Calculated properties

Within HSE06+D3, a sheet of monoclinic aluminium thiophosphate (AlPS₄) (C2/m, monoclinic) (2 layers thick) is found to have a mean nearest-neighbour distance of 2.088 Å, a thickness t measured between outermost atomic centres of 10.05 Å and an average layer spacing d_avg of 6.381 Å.
orthorhombic HfTi₂Se (Cmcm, orthorhombic) was studied in r2SCAN+SOC, where its density of states within about 0.2 eV of the Fermi energy equals 0.632 states/eV per atom.
Within DFT (LDA), the (11-20) surface of B4P2AsSb (R3m) (5.1 Å film) (remark: doubtful) is found to have a workfunction of 5.6 eV.
V4InC2Sb (P-6m2) was studied in PBEsol+DMFT, where its largest paramagnetic-state d-shell local moment at long times equals 0.245 μB and its largest unscreened (instantaneous) d-shell local moment equals 1.820 μB.